Computed values

r2SCAN+rVV10 run on OH-terminated α-cristobalite SiO₂(101) with 4.9 single Si-OH groups per nm², band of the O-H stretch of weakly hydrogen-bonded OH bonded to B (one mode per cell) at the reacting site before the step B-O-H* + Hf(NMe2)4 → B-O-Hf(NMe2)3* + HNMe2 (earlier: BCl3 binds at O-H and loses Cl as HCl, then H2O replaces the grafted group's Cl with OH, releasing HCl (twice)), 1.6 nm² per periodic cell (remark: not checked against measurements) finished: infrared intensity per cell for polarization perpendicular to the surface = 33 km/mol